DFT results

DFT-PBE gives AlBNP [No. 156] a lowest optical phonon frequency at Γ (imaginary shown as negative) of 184.4 1/cm.
SevenNet-l3i5 (machine-learned potential) gives titanium molybdenum nitride (TiMoN) [No. 109] a lowest optical phonon frequency at Γ (imaginary shown as negative) of 119.0 1/cm.